TiW2AlC2 in P63/mmc, Si substituting for Al, 1 in 8 by DFT (PBEsol) → density of states within about 0.4 eV of the Fermi level 0.438 states/eV per atom
Pt5PdZn2 in Pbam, neutral Zn-on-Pt antisite (site 3 of 3), 32-atom cell by HSE03 → density of states within about 0.4 eV of the Fermi level 0.621 states/eV per atom
9R-BaRuO$_{3}$, rubidium dopant on a barium site (Rb$_{\mathrm{Ba}}$) (site 1 of 2), dopant: Rb, 11.1% by HSE06 hybrid DFT → density of states within about 0.4 eV of the Fermi level 0.342 states/eV per atom
RuRh4Pt7 in P-3m1, Pd substituting for Rh (site 1 of 2), 25% Pd by HISS → density of states within about 0.4 eV of the Fermi level 0.974 states/eV per atom
Pd$_{4}$Ag$_{2}$Cu$_{3}$ in C2/m, no. 12, neutral interstitial hydrogen (H$_{\mathrm{i}}$), calculated in a cell of 36 atoms by HSEsol → density of states within about 0.4 eV of the Fermi level 0.236 states/eV per atom
Nb$_{3}$Rh in Fm$\bar{3}$m, no. 225, neutral rhodium vacancy defect (Vac$_{\mathrm{Rh}}$), calculated in a cell of 32 atoms by DFT (PBEsol) → density of states within about 0.4 eV of the Fermi level 0.721 states/eV per atom
cubic Nb$_{3}$Sn, yttrium dopant on a niobium site (Y$_{\mathrm{Nb}}$), substituted fraction x = 1/24 by r2SCAN meta-GGA → density of states within about 0.4 eV of the Fermi level 1.052 states/eV per atom
LaScAl$_{4}$ in C2/m, no. 12, neutral scandium vacancy defect (Vac$_{\mathrm{Sc}}$), calculated in a cell of 36 atoms by r2SCAN meta-GGA → density of states within about 0.4 eV of the Fermi level 0.518 states/eV per atom
K$_{2}$CoF$_{6}$ in Fm$\bar{3}$m, no. 225 by DFT (PBEsol) → density of states within about 0.4 eV of the Fermi level 0.473 states/eV per atom, spin polarisation near the Fermi level -94.55 %, largest spin moment on one atom 0.802 μB
Ti$_{3}$Cu in Pm$\bar{3}$n, no. 223, neutral interstitial boron (B$_{\mathrm{i}}$), calculated in a cell of 32 atoms by HISS → density of states within about 0.4 eV of the Fermi level 0.585 states/eV per atom
ScPdIn$_{2}$ in C2/m, no. 12, tin dopant on an indium site (Sn$_{\mathrm{In}}$) (12-fold site), substituted fraction x = 1/16 by HISS → density of states within about 0.4 eV of the Fermi level 0.429 states/eV per atom
Ti$_{5}$Co$_{6}$Cu in C2/m, no. 12 by MS-PBEl → density of states within about 0.4 eV of the Fermi level 0.861 states/eV per atom
Ni$_{8}$Ge$_{3}$Si in Imm2, no. 44, neutral nickel vacancy defect (Vac$_{\mathrm{Ni}}$) (site 1 of 5), calculated in a cell of 36 atoms by HSE06 hybrid DFT → density of states within about 0.4 eV of the Fermi level 0.379 states/eV per atom
CoNiCu$_{2}$ in P$\bar{6}$m2, no. 187 by HSE06 hybrid DFT → density of states within about 0.4 eV of the Fermi level 0.263 states/eV per atom, spin polarisation near the Fermi level -13.82 %, largest spin moment on one atom 2.104 μB
Ba$_{5}$CaMg$_{4}$ in P4/mmm, no. 123, indium dopant on a magnesium site (In$_{\mathrm{Mg}}$) (site 2 of 2), substituted fraction x = 1/16 by r2SCAN meta-GGA → density of states within about 0.4 eV of the Fermi level 0.997 states/eV per atom
1T-TaS$_{2}$, lanthanum dopant on a tantalum site (La$_{\mathrm{Ta}}$), substituted fraction x = 1/9 by r2SCAN+D3(BJ)-ATM+SOC → density of states within about 0.4 eV of the Fermi level 0.461 states/eV per atom
AgCu$_{2}$GaS$_{4}$ in I$\bar{4}$2m, no. 121, tin dopant on a gallium site (Sn$_{\mathrm{Ga}}$), substituted fraction x = 1/4 by SOGGA11 → density of states within about 0.4 eV of the Fermi level 0.615 states/eV per atom
Pt$_{2}$CuAl in Pmmm, no. 47 by DFT (PBEsol) → density of states within about 0.4 eV of the Fermi level 0.250 states/eV per atom
HfZrMoRh in F$\bar{4}$3m, no. 216, nickel dopant on a rhodium site (Ni$_{\mathrm{Rh}}$), substituted fraction x = 1/8 by r2SCAN meta-GGA → density of states within about 0.4 eV of the Fermi level 0.770 states/eV per atom
CoAl3 in P-3m1 by r2SCAN meta-GGA → density of states within about 0.4 eV of the Fermi level 0.472 states/eV per atom, spin polarisation near the Fermi level -26.78 %, largest spin moment on one atom 1.019 μB
AgAuCu$_{2}$In$_{8}$ in I4/mmm, no. 139 by SCAN → density of states within about 0.4 eV of the Fermi level 0.336 states/eV per atom
Y$_{6}$AsSb$_{5}$ in C2/m, no. 12 by DFT (PBEsol) → density of states within about 0.4 eV of the Fermi level 0.170 states/eV per atom, shear modulus (Hill average) 39.20 GPa, Young's modulus (Hill average) 98.55 GPa, Poisson's ratio (Hill average) 0.257, longitudinal speed of sound in a polycrystal 4.445 km/s, transverse speed of sound in a polycrystal 2.543 km/s
Y$_{2}$PtSi$_{3}$ in P6/mmm, no. 191, germanium dopant on a silicon site (Ge$_{\mathrm{Si}}$), substituted fraction x = 1/12 by optB88-vdW → density of states within about 0.4 eV of the Fermi level 0.337 states/eV per atom
Zr$_{5}$Mo in P4/mmm, no. 123, tantalum dopant on a zirconium site (Ta$_{\mathrm{Zr}}$) (next to 4 Mo and 9 Zr), substituted fraction x = 1/20 by DFT (PBEsol) → density of states within about 0.4 eV of the Fermi level 1.429 states/eV per atom